Calculated properties

TASK on r²SCAN geometries gives the F-43m InSb host with sulfur incorporated at 6.25% of the antimony lattice positions (9.0×10²⁰ cm⁻³) (periodic dopant array, charge state q = 0, cell fixed to the undoped r2SCAN+rVV10 lattice, no SOC) (remark: not checked against measurements) a shift of the lowest split CBM level upon doping of -0.358 eV, a spectral weight of the lowest CBM-derived level of 91 %, an energy of the second-lowest split conduction-band-edge level in the doped crystal relative to the undoped edge of 1.631 eV and a spectral weight of the second-lowest sublevel of the split CBM of 7 %.
PBE0-D3(BJ)//ωB97X-D3(BJ) predicts that the reactant complex of the gas-phase oxidative addition Rh(EtCp)(CO) + CH3OH → RhH(CH3O)(EtCp)(CO) (total electron spin 0) (remark: not checked against measurements) has a relative enthalpy at 298 K (vs. separated reactants) of -77.1 kJ/mol.
HSE06 (relaxed in HSE06) predicts that interstitial H in amorphous In-Si oxide (In:Si = 5:1) (remark: a learned potential made the glass; not checked against measurements; the RPA puts such levels lower in energy) has a sample-to-sample spread (1σ) in the +1/-1 transition level, with each charge at its most stable site and only the hydride form at charge -1 of 0.15 eV.
ωB97M-V/C-PCM//B3LYP-D4 predicts that HF attack on a Si(OH)₃-Ge(GeH₃)₃ cluster representing SiGe with Si–Ge bond rupture in aqueous medium (3 additional explicit water molecules, 1 M etchant, associative mechanism) (remark: this method missed its lab check; ωB97M-V's barriers for Ge and SiGe are far above those from measured etch rates) has a ΔG‡(25 °C, largest rise from reactants or any earlier minimum) of 64.6 kJ/mol and a base-10 logarithm of the per-bond Eyring rate in s⁻¹ at 25 °C and an etchant concentration of 1 mol L⁻¹ of 1.5.
r²SCAN+rVV10 gives vacancy-compensated Y-doped HfO₂ in the antipolar Pbca structure, 6.25% Y on cation sites, 1.56% V_O on O sites (lattice-matched to the polar phase's (111) plane under +2% biaxial strain, own minimum-energy orientation, cation disorder from a single Hf₃₀Y₂O₆₃ SQS) an effective coordination number of Y of 6.9, a mean bond length at Y sites of 2.304 Å, an effective coordination number of Hf of 6.6, a mean bond length at Hf sites of 2.140 Å, an effective coordination number of O of 3.4 and a mean bond length at O sites of 2.145 Å.
r²SCAN predicts that a Ge–Si defect pair (Ge_Si–Si_N) in β-trisilicon tetranitride (charge +2, Cs symmetry, local vibrational mode: the 3rd highest of 3, mostly of atoms other than the defect's Si, in a phonon gap) (remark: may lie within the host's longitudinal optical band) has a fraction of the mode's kinetic energy on one N atom 1.86 Å from the defect Si atom of 0.59, a fractional contribution to the mode kinetic energy from one Si neighbor 2.46 Å from the defect's Si of 0.04, a fraction of the mode's kinetic energy on one N atom 1.67 Å from the defect Si atom of 0.04, a fractional contribution to the mode's kinetic energy from the larger contributor of 2 nitrogen atoms 1.72 Å from the defect's silicon of 0.03, a fraction of the mode's kinetic energy on an N atom 1.72 Å from the defect's Si (smaller fraction of 2 such atoms) of 0.02 and a mode kinetic energy fraction on the defect Si of 0.02.
PBEsol ΔSCF on r²SCAN geometries gives a Ga–Ta defect pair (Ga_Hf–Ta_Hf) in hafnium zirconate in Pc (polar orthorhombic phase, Hf and Zr in alternate (001) planes, charge 0, atom: Ta with 7 O at 1.93 to 2.24 Å, part of the defect) (remark: such values missed their lab check, which had only other elements; the frozen core may make Ta's shifts 10 to 20% too large) a Ta 4f binding energy minus that of tantalum substituting for hafnium in charge state +1 of -0.31 eV.
RPBE//r²SCAN+rVV10 predicts that the reaction HF(g) → HF(surface, split or whole) on H-passivated 4H-SiC(0001̄), one H on each outermost C, after 6.1 HF per nm² have been taken up (surface area of 0.98 nm² per cell) (remark: r2SCAN+rVV10 missed its lab check on metals; a rebuilt layer, which a real surface needn't reach; on the hexagonally stacked one of this polytype's two terraces) has an avg. reaction energy, zero to current coverage of -0.84 eV and a mean differential reaction energy over the coverage step from 4.1 per nm² to this coverage of -0.95 eV.
PBEsol on HSE06 geometries gives a Si dangling bond (backed by two O and one Si) with Sb in place of the Si (charge 0; 1.7 Å into the amorphous SiO2 from the interface; nearest its centre are Sb at 0.0 Å, O at 1.9 Å and O at 1.9 Å) in a stack of SiO2 on Si(110) (remark: atoms' shifts narrowly missed their lab check; one small model of the interface) an initial-state Si 2p XPS shift produced by the defect at a single atomic site 3.6 Å from its center of 0.01 eV, an initial-state Si 2p XPS shift produced by the defect at a single atomic site 3.7 Å from its center of 0.00 eV, an initial-state O 1s XPS shift produced by the defect at a single atomic site 3.8 Å from its center of 0.06 eV, an initial-state Si 2p XPS shift produced by the defect at a single atomic site 3.8 Å from its center of 0.07 eV, a mean initial-state O 1s core-level shift (CLS) in binding energy due to the defect for 3 atoms at 4.0 Å from its centre of -0.07 eV and an initial-state O 1s XPS shift produced by the defect at a single atomic site 4.1 Å from its center of 0.07 eV.
GGA-PBEsol gives Au diffusion along the coincidence-site-lattice interface between Rh(111) and O-terminated α-quartz SiO₂(0001) (13:4 surface unit cells, twist angle 13.9°, in-plane strain in SiO₂ of -1.5% and -1.5%) (remark: the same calculation in r2SCAN missed its lab check; an idealized interface) a relative stability of substitutional Au (energy above the lowest-energy Au state there) of 0.00 eV, a relative energy of the substitutional Au–vacancy pair on Rh sites, referenced to the most stable Au state there of 0.33 eV and an energy of interstitial or interstitialcy Au above the most favourable Au configuration there of 1.37 eV.
harmonic transition-state theory on r²SCAN+rVV10//rev-vdW-DF2 predicts that H₂O(ad) → OH(ad) + H(ad) on EtCp/Ir(211) (EtCp precoverage 1.6 × 10¹⁴ cm⁻²) (in-plane cell area 1.82 nm²) (remark: the same calculation in rev-vdW-DF2 missed its lab check on clean surfaces' barriers; any barrier to entering the layer is left out) has a log10 γ (reaction probability per gas-phase collision with the surface, no blocking by the layer, 300 °C) of -0.2.
PBEsol (partly with r²SCAN force constants) + T-matrix and Boltzmann transport predicts that a Sr substitutional on In in zinc blende indium monophosphide (defect charge -1, concentration 1e20 cm⁻³, carrier-phonon scattering not included) (remark: the same calculation in r2SCAN missed its lab check on dopants that give free carriers; the defect's scattering is probably a little low) has a 300 K lattice thermal conductivity with phonon MFPs boundary-limited to 20 nm of 3.39 W/m-K, a 300 K lattice thermal conductivity with phonon MFPs boundary-limited to 100 nm of 6.65 W/m-K and a 300 K lattice thermal conductivity with phonon MFPs boundary-limited to 1000 nm of 11.0 W/m-K.
DD-r²SCAN predicts that a Mn–S defect pair (Mn_Ga–S_N) in wurtzite gallium mononitride (M_tot = 3 μ_B at q = +2, M_tot = 4 μ_B at q = +1) (remark: the pair isn't bound at some charges; such values missed their lab check) has a Franck–Condon shift d_FC in charge state +2, from the geometry of charge state +1 of 0.51 eV, a S_HR in charge state +2, from the geometry of charge state +1 of 11, an effective phonon energy ħΩ in charge state +2, along the +2/+1 configuration coordinate of 37 meV, a Franck–Condon shift d_FC in charge state +1, from the geometry of charge state +2 of 0.61 eV, a S_HR in charge state +1, from the geometry of charge state +2 of 13 and an effective phonon energy ħΩ in charge state +1, along the +2/+1 configuration coordinate of 40 meV.
harmonic transition-state theory on RPBE//rev-vdW-DF2 gives the reaction Ru(dmbd)(CO)3* → Ru(CH3C(CH2)C(CH2)CH2)(CO)3* + H* on Al-terminated RuAl(100) precovered with 1.2 dmbd per nm² (1.61 nm² cell, dmbd: 2,3-dimethylbutadiene) (remark: the barrier may be far too high, as the path may not begin at the reactant's lowest pose; any barrier to entering the layer is left out; may be too fast, as any rise to the separated fragments isn't counted) a log10 γ (reaction probability per gas-phase collision with the surface, no blocking by the layer, 300 °C) of -24.4.
r²SCAN+rVV10 gives the band of the Ge-C stretch of CH3 bonded to Ge (one mode per cell) at the reacting site before the step CH3* + H* → CH4(g) (at two bonded surface atoms (Ge-CH3 and Ge-H)) on otherwise H-terminated Si(110) (in-plane cell area of 1.3 nm²) a mean bond distance of the stretching bonds of 1.981 Å and a Cartesian spring constant between the bonded atoms along the internuclear axis of 10.9 eV/Å².
HSE gives an Al–vacancy defect pair (Al_Sc–V_Sc) in C-type scandium sesquioxide (lowest-energy configuration for each charge state) (remark: the pair may not be bound; its two charges lie on unlike sites or axes; not checked against measurements) a charge-state transition level (0/-3) referenced to the VBM of 1.98 eV, a dε(0/-3)/dP, referenced to the VBM of 14 meV/GPa and a pressure coefficient of the (0/-3) transition level relative to the conduction band, as depth below the CBM of -6 meV/GPa.
PW6B95-D3(BJ)//ωB97X-D3(BJ) predicts that the protolytic elimination of CH₃OH from HfH(CH₃O)₃ + H₂ to form HfH₂(CH₃O)₂ in the gas phase (remark: the same calculation in ωB97M-V missed its lab check on transition metals' reaction enthalpies) has a ΔH of reaction at 298 K of 178.4 kJ/mol.
HSE06 on r²SCAN geometries predicts that O_Sb at the Al core of the 90° Shockley partial dislocation in aluminium antimonide in F4̄3m (Burgers vector 1/6⟨112⟩, line along ⟨110⟩, glide plane (111), core structure: glide set, with the double-period reconstruction, one defect per 17.5 Å of line) (remark: not checked against measurements) has an equilibrium charge state q at the dislocation core for E_F = E_VBM + E_g/2 of 1 e, a thermodynamically stable defect charge state in bulk, midgap Fermi level of -1 e and a (+1/-1) transition level above the bulk valence band maximum for the defect in bulk material of 0.74 eV.
r²SCAN+rVV10//rev-vdW-DF2 predicts that the reaction 3 Ni(tmeda)Cl2(g) + 7 AlI3(g) → Ni3Al(s) + 6 AlClI2(g) + 3 tmeda(g) + 9/2 I2(g) (tmeda: tetramethylethylenediamine) (remark: this method missed its lab check, putting depositions too far uphill) has an E_elec(products) − E_elec(reactants) of 5.33 eV, a reaction free energy at 200 °C with each gas at 1 bar of 2.08 eV, a reaction free energy at 300 °C with each gas at 1 bar of 1.49 eV and a reaction free energy at 400 °C with each gas at 1 bar of 0.89 eV.
harmonic transition-state theory on RPBE//rev-vdW-DF2 predicts that the dissociation of adsorbed CHOH into adsorbed HCO and adsorbed H on the Si-terminated (021) surface of ZrSi₂ (c < a < b setting) has a log₁₀ of the forward rate constant k_f (s⁻¹) at 200 °C of 8.9, a log₁₀ of the forward rate constant k_f (s⁻¹) at 300 °C of 9.6, a log₁₀ of the forward rate constant k_f (s⁻¹) at 400 °C of 10.1 and a 300 °C reverse rate constant per site at unit coverages, log10(k/s⁻¹) of 2.5.
ωB97M-V/SMD//B3LYP-D4 predicts that hydrolytic cleavage of the silicon–oxygen bond of the SiO₂ model compound SiF₃-OSi(OH)₃ facilitated by aqueous HF (3 additional explicit water molecules, 1 M etchant, associative mechanism) (remark: this method missed its lab check) has a ΔE_el(separated reactants → reactant complex) of -52.2 kJ/mol.
B2GP-PLYP-D3(BJ)//ωB97X-D3(BJ) predicts that the gas-phase dissociation Co(acac)(C2H4) → Co(acac) + C2H4 (acac: acetylacetonato) (remark: not checked against measurements; spin-contaminated; an electronic state is unsure) has a 0 K bond dissociation energy of 1.77 eV.
r²SCAN predicts that an O atom (bonded to 3 In and 1 Ga; 3.76 Å from the defect) at an O vacancy holding two H (charge 0; as two H on metals; the missing O was bonded to 2 Ga and 1 Zn; nearest metals Ga at 1.6 Å, Ga at 2.1 Å, Zn at 2.1 Å, Ga at 3.2 Å and In at 3.5 Å) in amorphous indium gallium zinc oxide with an atomic ratio of In:Ga:Zn = 10:1:1 (remark: not checked against measurements; a learned potential made the glass; includes a lasting rearrangement of the glass; with the core hole its sign may differ) has an O 1s binding energy shift in the initial-state approximation, relative to the O mean in the pristine film of 0.08 eV and an initial-state ΔBE(O 1s) vs. the same atom without the defect of -0.05 eV.
r²SCAN-D4//ωB97X-D3(BJ) predicts that the reactant complex of the gas-phase oxidative addition NiCl2 + HI → NiHCl2I (triplet) (remark: not checked against measurements) has a relative enthalpy at 298 K (vs. separated reactants) of -44.2 kJ/mol.
ωB97M-V/SMD//B3LYP-D4 gives the aqueous-phase reaction Ge(SiH₃)₂(OH)-GeH₃ + HF₂⁻ (Ge–Ge cleavage, SiGe cluster model) (extra explicit H2O: 3, etchant: 1 mol/L, pathway: direct, no adduct) (remark: this method missed its lab check; the vibrations don't confirm a saddle) a free energy ΔG at 25 °C of the first activated complex, in which Ge-F forms as Ge-Ge breaks, taking the separated reactants as zero of 124.5 kJ/mol.
dielectric-dependent r²SCAN hybrid on r²SCAN geometries predicts that Ga-site Si impurity at the Lomer edge dislocation with P core in gallium monophosphide in F4̄3m (Burgers vector 1/2⟨110⟩, line along ⟨110⟩, glide plane (001), core structure: 5/7 ring, one defect per 15.4 Å of line) (remark: the same calculation in r2SCAN missed its lab check in Si; includes the potential of a charged line, which depends on the cell; the crystal between the cell's cores is strongly sheared) has a dislocation binding energy of the defect with charge +1, positive if attractive of 0.28 eV.
r²SCAN+rVV10 predicts that a Pb substitutional on Ge in Ge₄Se₃S in P1̄ (ordered alloy, Wyckoff position 2i with 1 S and 2 Se neighbors at an average distance of 2.53 Å) has a net atomic charge of Pb from Bader analysis, defect charge state 0 of 0.94 e.
PBE0-D3(BJ) on r²SCAN+rVV10 geometries gives the reaction Si-N + H2S → Si-SH + H-N of one molecule with one Si-N bond in Si₂N₂O glass (one typical site, r(Si–N) = 1.73 Å, CN of attacked Si = 1 O + 3 N, CN of leaving N = 3 Si, θ(Si–N–Si) = 108°, 111° from the reacting bond) (remark: a learned potential made the glass; the attacked bond doesn't fully break) a calculated gamma-point energy gap of the simulation cell at the TS geometry of 4.88 eV and a calculated cell bandgap at the Γ point after the reaction of 4.84 eV.
r²SCAN on HSE06 geometries gives Ir on Ti's site in rutile TiO2 in P42/mnm (charge +3, spin 1, about D2h symmetry, nucleus: Ir with 6 O at 1.88 to 1.89 Å, part of the defect and with the most spin) (remark: the ground state is unsure) a Voronoi atomic spin population ρ of 0.970 electrons.
GGA-PBEsol gives the band of the twist of CH2 bonded to C and N (mixed with the twist of CH2 bonded to two C; the lower in wavenumber of 2 such; one mode per cell) at the reacting site after the step O-H* + SiMe3(NC4H8) → O-SiMe2(NC4H8)* + CH4 on α-cristobalite SiO₂(101) with a single-silanol density of 4.9 nm⁻² (in-plane cell area of 1.6 nm²) (remark: such values missed their lab check in r2SCAN+rVV10; the product may have lower forms) a harmonic vibrational wavenumber ν̃ of 1179 cm⁻¹.
r²SCAN gives an O atom (bonded to 2 In and 2 Zn; 2.90 Å from the defect) at an O vacancy (charge 0; the missing O was bonded to 2 In, 1 Ga and 1 Zn; nearest metals Ga at 2.2 Å, Zn at 2.2 Å, In at 2.3 Å, In at 2.6 Å and In at 3.0 Å) in amorphous indium gallium zinc oxide with an atomic ratio of In:Ga:Zn = 2:1:1 (remark: not checked against measurements; a learned potential made the glass; includes a lasting rearrangement of the glass; with the core hole its sign may differ) an O 1s binding energy shift in the initial-state approximation, relative to the O mean in the pristine film of -0.05 eV and an initial-state ΔBE(O 1s) vs. the same atom without the defect of 0.22 eV.
r²SCAN+rVV10//rev-vdW-DF2 gives the reaction Ni(iPr-amd)2* → Ni(CH3CH(CH3)NC(CH3)NC(CH3)CH3)(iPr-amd)* + H* on Al/Ni-terminated NiAl(110) precovered with 12.2 Al per nm² (1.64 nm² cell, iPr-amd: N,N'-diisopropylacetamidinate) (remark: the same calculation in rev-vdW-DF2 missed its lab check on clean surfaces' barriers; the surface itself rearranges) a transition-state energy relative to the adsorbed reactant of 0.89 eV and an apparent activation energy relative to the gas-phase reactant of -2.55 eV.